We ran DFT-r2SCAN on Co3 Mg1 Si7 (R3̄c, No. 167) and found that its ε1 at 633 nm is 18 and its imaginary part of the dielectric constant at a wavelength of 633 nm is 21. When Ac2 K1 O6 U1 (Pnnm, No. 58) is calculated with r2SCAN+U, the formation energy relative to the convex hull is 54 meV per atom and the crystallographic density Dx is 7.26 g/cm3. We ran DFT-HSE06 on Ca3 Li1 O6 Os1 (R3̄c, No. 167) and found that its calculated electronic band gap is 2.71 eV. When Hf1 Ir1 Pt1 Zn1 (F4̄3m, No. 216) is calculated with DFT-r2SCAN, the CIELAB lightness is 71, the a* value is 11, the CIE b* is 7 and the metric chroma C*ab is 13. When Hf1 Se4 Ti2 (C2/m, No. 12) is calculated with DFT-HSE06, the calculated electronic band gap is 0.19 eV. When Mg6 Pd1 Pt2 (P3̄m1, No. 164) is calculated with DFT-r2SCAN, the principal component of the electric field gradient at the palladium site is 1.74 ×10²¹ V/m², the asymmetry parameter η of the Pd EFG tensor is 0.00, the magnitude of e²qQ/h at the Pd site is 27.8 MHz and the position of the highest-frequency peak in the palladium NQR spectrum is 8.35 MHz. When Bi2 N1 Sr4 (Cmmm, No. 65) is calculated with r2SCAN+rVV10, the spectral reflectance R(λ) at 450 nm is 32 %, the spectral reflectance R(λ) at 550 nm is 26 %, the spectral reflectance R(λ) at 633 nm is 20 % and the spectral reflectance R(λ) at 650 nm is 20 %. When LaAuZn2 (F-43m) is calculated with DFT-r2SCAN, the ε1 at 633 nm is -13 and the imaginary part of the dielectric constant at a wavelength of 633 nm is 12.